crystal, space group, case, method, remark, result
hocartite (Ag2FeSnS4), -, "(001) face, half a layer of Ag termination above 2 S, pattern: 2 of 2 that end so, from the bulk band edges", r2SCAN meta-GGA, -, VBM depth below vacuum 4.8 eV
As2SO6, P2_12_12, point defect Ge_{As}, HSE06 hybrid DFT, further charges may be stable, (1+/1-) transition level above the valence band 1.87 eV; (1+/1-) transition level below the conduction band 3.92 eV
cotunnite-type lead bromide, -, "(100) face, Br termination above Br and Pb", r2SCAN+rVV10, -, energy separation of unfilled surface states below the conduction-band bottom 0.23 eV; mean of the two principal surface stresses (tension positive) 0.6 N/m
Mg2GeSiN4, Pmn2_1, point defect Ge_{Mg}, r2SCAN with HSE06 band edges, further charges may be stable, emission linewidth at 300 K for hole capture by the 0 charge state 0.63 eV